Simulation summary

beta-Si3N4 (P63/m), Sn on Si's site; DD-RSH-CAM (remark: this charge state isn't settled); nearest-neighbor Sn-N distance (charge state -4) 2.10 angstrom; displacement of Sn from the lattice site in charge state -4 1.71 angstrom